## SiO2 on Si(001), O atom (bonded to 3 Si at 1.76 to 1.85 Å; 1.8 Å from the defect's centre; 4.3 Å into the amorphous SiO2 from the interface) at a Si dangling bond (backed by three O) (charge +1; 3.4 Å into the amorphous SiO2 from the interface) in a stack
r²SCAN ΔSCF on HSE06 geometries results
remark: atoms' shifts narrowly missed their lab check; one small model of the interface
core-level O 1s binding-energy shift (relative to the same atom without the defect): 2.70 eV

## a-Ta2O5 (4.7 OH/nm²), reaction Hf(OtBu)4 → Hf(OtBu)3* + OtBu* (Hf(OtBu)4 = tetrakis(tert-butoxo)hafnium), 1.27 nm² periodic slab model
ωB97M-V//r²SCAN+rVV10 results
remark: r2SCAN+rVV10 missed its lab check on barriers; crowded by its periodic images; one patch of a glass that a learned potential made; the slab has a lower form
activation barrier (from the adsorbed state): 0.65 eV
transition-state energy (relative to the separated reactants): -1.93 eV

## TaSi2 (P6222), copper incorporated on the tantalum sublattice (Cu_{Ta}), chemical-potential range limited by precipitation of the pure elements or by vacancies forming spontaneously, without other compounds as competing phases
optB86b-vdW on r²SCAN geometries results
remark: not checked against measurements
solution energy (Ta-rich, Cu from bulk Cu): 3.06 eV
solution energy (Si-rich, Cu from bulk Cu): 1.70 eV

## fcc Cu(110) with one adsorbed S atom per cell, 108 Å² surface cell
PBEsol + Boltzmann transport results
remark: the same calculation in r2SCAN missed its lab check
diffuseness 1 - p of electron scattering (share of drift momentum lost, 0 if specular): 0.426
added resistivity times thickness per surface of a thick film (averaged over current directions): 5.58 μΩ cm nm
added resistivity times thickness per surface of a thick film (current along [1-10]): 4.78 μΩ cm nm
added resistivity times thickness per surface of a thick film (current along [001]): 6.37 μΩ cm nm
diffuse-scattering cross-section per defect: 34.0 Å²
rise in resistivity times thickness over the clean surface's, scaled to one defect per nm²: 4.46 μΩ cm nm

## the reaction MoBr2* + H* → MoBr* + HBr* on Mo/N-terminated β-Mo2N(001)
harmonic transition-state theory on r²SCAN+rVV10//rev-vdW-DF2 results
remark: the same calculation in rev-vdW-DF2 missed its lab check on barriers; the program warned about an electronic state; only an estimate, as no saddle converged
log10 of the forward rate constant in s⁻¹ (200 °C, per site at unit coverages): -14.8
log10 of the forward rate constant in s⁻¹ (300 °C, per site at unit coverages): -10.0
log10 of the forward rate constant in s⁻¹ (400 °C, per site at unit coverages): -6.6
log10 of the backward rate constant in s⁻¹ (300 °C, per site at unit coverages): 11.2

## a free-standing (111) film of 5 cation layers cut from monoclinic (P21/c) Hf0.5Zr0.5O2, Hf and Zr in alternate planes, with 2 × (O replaced by NH) on each face per 49 Å² cell
r²SCAN+rVV10 results
remark: not checked against measurements
mean cation Bader charge in cation layer 1 (counted from the surface, mean of both faces): 2.58 e
mean cation Bader charge in cation layer 2 (counted from the surface, mean of both faces): 2.66 e
mean cation Bader charge in cation layer 3 (counted from the surface, mean of both faces): 2.66 e

## H-covered Si(001)-2×1, reaction Si2Cl6(g) + H* → SiCl3* + SiHCl3(g) (exchange with a surface group; the two bonds swap partners) at a surface Ge atom next to Si, 2.36 nm² cell
r²SCAN+rVV10 results
Si-Ge distance at the transition state (a bond that the reaction forms): 2.93 Å
Si-H distance at the transition state (a bond that the reaction forms): 1.90 Å
Si-Si distance at the transition state (a bond that the reaction breaks): 2.92 Å
Ge-H distance at the transition state (a bond that the reaction breaks): 2.25 Å
lower bound on the transition state's imaginary frequency: 878 cm-1

## α-quartz SiO2 (P3221), chromium incorporated on the silicon sublattice (Cr_{Si}), charge -2, spin 2, about C2 symmetry, nucleus: Si with 4 O at 1.55 to 1.65 Å, 3.12 Å from the atom with the most spin, mean of 2 alike
r²SCAN on HSE06 geometries results
remark: the isotropic part lacks core polarization
isotropic ²⁹Si hyperfine coupling a: -3.76 MHz
axial ²⁹Si hyperfine coupling b (A∥ = a + 2b): -0.54 MHz

## pristine (100) surface of TiN, reaction RuO4 → RuO3* + O* at a full inhibitor layer of benzotriazole (bound by benzotriazole → C6H4N3* + ½ H2; 5.0 per nm²), less one molecule per cell,, in-plane cell area 1.78 nm², pressure of the gas 10 Pa
transition-state theory on optB88-vdW//r²SCAN+rVV10 results
remark: not checked against measurements; from a constrained structure, not a true saddle; the adsorbed precursor is ionized, so this holds only at about one per cell; the rate leaves out the wait in a deeper state, so may be far too fast; the top may be a constrained point on the way into the layer; with estimated vibrations
log10 of the net rate per site in s⁻¹, ignoring competing reactions (150 °C): -3.8
log10 of the net rate per site in s⁻¹, ignoring competing reactions (250 °C): -3.0
log10 of the net rate per site in s⁻¹, ignoring competing reactions (350 °C): -2.4

## beta-Si3N4, silicon-on-nitrogen antisite defect paired with boron incorporated on the silicon sublattice (Si_{N}–B_{Si}), C1-symmetric defect with net charge +1
r2SCAN results
mean distance from B to 3 N neighbours (for the defect's B): 1.528 Å
net spin moment: 1 μB

## monoclinic HfO2 (P21/c), As on O's site, on the O site with 3 Hf neighbours at a mean 2.08 Å, net spin 1 μB at charge 0 and 0 μB at charge -1
HISS results
remark: one charge is never the lowest (negative U); such barriers missed their lab check, and real ones can be far lower
classical capture barrier from the configuration-coordinate curves (electron capture at charge 0): 0.56 eV
Marcus capture barrier (electron capture at charge 0): 0.57 eV

## Sn(NMe2)4 adsorbed on bare W(110), intact molecule, surface coverage 0.88 nm^-2
r²SCAN+rVV10 results
remark: at best metastable, as a reacted form is lower in r2SCAN+rVV10
shortest bond from adsorbate Sn to surface W: 2.94 Å
shortest bond from adsorbate N to surface W: 2.23 Å
shortest bond from adsorbate H to surface W: 2.14 Å
largest change in Sn-N bond length on adsorption: 0.242 Å
largest change in C-H bond length on adsorption: 0.037 Å
largest change in C-N bond length on adsorption: -0.010 Å

## one Ir atom on free-standing monolayer h-BN with a single B vacancy, at 4% biaxial tension, at the transition state for passing through
r²SCAN+rVV10 results
distance from the sheet's mid-plane: 0.00 Å
Bader charge of Ir: 0.93 e
Hirshfeld moment of Ir: 0.00 μB
net spin moment: 0 μB
shortest Ir-N distance: 1.84 Å
deformation energy of the sheet: 0.41 eV

## diamond-cubic Ge, monovacancy (V_{Ge}), most favourable atomic arrangement for each defect charge
HSE06 results
remark: the spin is unsure
transition level above the valence band top at a hydrostatic volume change of -1.5% (0/-1): 0.198 eV
transition level above the valence band top at a hydrostatic volume change of +1.5% (0/-1): 0.127 eV
transition level above the valence band top at +2% biaxial strain in the (001) plane in the most favourable orientation (0/-1): 0.072 eV
transition level above the valence band top at -1% strain under uniaxial stress along [110] in the most favourable orientation (0/-1): 0.197 eV
transition level above the valence band top at +1% strain under uniaxial stress along [110] in the most favourable orientation (0/-1): 0.146 eV

## perovskite SrTiO3 with 1 Ti replaced by Zr in a supercell of 4 formula units, epitaxial (001) film, +2% in-plane biaxial strain, P1 symmetry
r²SCAN+rVV10 results
remark: not checked against measurements; for one orientation of the dopants
strain energy relative to the stress-free cell: 48.8 meV per formula unit
mean in-plane stress (positive if tensile): 4.6 GPa

## fluorine-passivated Si(100)-2×1 surface with one fluorine atom on each dimer atom, etch step (*Si)2(*SiF)SiF + HF(g) → (*Si)(*SiF)SiF2 + *SiH (HF breaking the Si-Si back bond; biaxially strained by +2%), lateral cell size: 1.23 nm²
HSE06-D3(BJ)//r²SCAN+rVV10 results
remark: not checked against measurements
adsorption energy before reaction (negative if bound): -0.33 eV
reaction energy (from the separated reactants to the product): -0.65 eV